DFT results

| Formula | Symmetry | Case | Theory | Remark | Substitution energy [eV] |
|---|---|---|---|---|---|
| NbPtS4 | P-3m1 | Sb_S (next to 3 Nb), substitution level 1/16 | rVV10 | doubtful | 2.0 |
| Ca2GeS4 | P21 | As substituting for S (site 3 of 4), 1 in 16 | r²SCAN | - | 2.4 |
| Zr4ZnN3 | P63/mmc | Mg_Zn, substitution level 1/6 | MACE-MPA-0 (machine-learned potential) | - | 0.7 |
| brownmillerite Ba2In2O5 | - | Si_In (6-fold site), substitution level 1/8 | BLYP | doubtful: it includes the strain energy of another functional's geometry | -1.6 |
| HfTa2Nb2C5 | R-3m | Ti_Ta, substitution level 1/8 | r²SCAN+D3(BJ) | - | -0.9 |
| α-PbO2 | Pbcn | Ge_Pb, substitution level 1/8 | r²SCAN | - | -1.8 |
| SrAsH | P21/m | Si_As, substitution level 1/16 | PET-OMat-S (machine-learned potential) | - | 2.1 |
| Pb8S3Se3Te2 | Pm | Al_Pb (site 1 of 8), substitution level 1/16 | r²SCAN | - | 0.5 |